DFT results

(111)-oriented Cu3Ni surface (space group Pm-3m), film 8.2 angstroms in thickness
functional: PBE
electronic density of states near the Fermi level (within about 0.2 eV): 0.543 states/eV per atom

(11-20)-oriented La2CCl surface (space group R-3m), film 3.8 angstroms in thickness
functional: PBEsol
electronic density of states near the Fermi level (within about 0.2 eV): 0.952 states/eV per atom

(0001)-oriented ω-Zr surface, film 14.5 angstroms in thickness
functional: vdW-DF-cx
electronic density of states near the Fermi level (within about 0.2 eV): 1.056 states/eV per atom

(010)-oriented SnSi2CGe2 surface (space group Imm2), film 7.7 angstroms in thickness
functional: PBE
electronic density of states near the Fermi level (within about 0.2 eV): 0.403 states/eV per atom